1. Ca2AsI (space group R-3m), temperature: 300: Boltzmann equation in PET-MAD, on a structure that the potential relaxed and DFT didn't coherence (tunnelling) conductivity normalised to total κL at 300 K (BTE, MLIP force constants) 3.48 %, relative contribution of four-phonon processes to the scattering of heat-carrying modes at 300 K, from the Boltzmann transport equation with a machine-learned potential 15.0 %, phonon mean free path at which the normalized cumulative κL reaches 0.5 (BTE with an MLFF, T = 300 K) 8.6 nm, a-axis lattice thermal conductivity at 300 K (BTE, machine-learned potential) 2.31 W/(m K), κL along b at 300 K (BTE, MLIP) 2.31 W/(m K), c-axis phonon thermal conductivity κph at T = 300 K (Boltzmann transport equation, MLFF) 1.34 W/(m K)
2. copper(II) chromate (space group Cmcm): r2SCAN+U elastic shear modulus 40 GPa, modulus of elasticity 104 GPa